At the DFT (PBE) level, monoclinic LiMn<sub>2</sub>F<sub>6</sub> [C2/c, monoclinic] shows a largest atomic magnetic moment of 3.98 μ_B, a saturation magnetization of 0.00 T and a FM stabilisation energy against the most favourable competing order of -7 meV per magnetic atom.